DFT results

- SiF$_4$ (silicon tetrafluoride) (I$\bar{4}$3m, No. 217), pressurized to 6 GPa: DD-r2SCANH calculated E$_g$^dir 15.85 eV